Task: estimate the r2SCAN+SOC result for Bi substituting for Au in B11 TiAu [P4/nmm] (1 in 16) (remark: doubtful: it includes the strain energy of another functional's geometry).
Answer: energy of substitution 1.6 eV